DFT results

Formula  Space group  Case  Functional  Result
triclinic C17H16N2  #2  vacancy on the H sublattice (VH)  HSE06  donor level (1+/0) above Ev 1.12 eV; donor ionization energy (1+/0) 2.46 eV
MgSiP2  Pna21  Si on P's site, site 4a at 0.1 0.15 0.4  r2SCAN with HSE06 band edges  unpaired-electron count n_unp at a net charge of +1 0.00; unpaired-electron count n_unp at a net charge of 0 1; unpaired-electron count n_unp at a net charge of -1 0.00